Simulation summary

## AgAu$_5$ (P$\bar{6}$2m)
DFT-r2SCAN results
theoretical VBM–CBM gap: 0.0 eV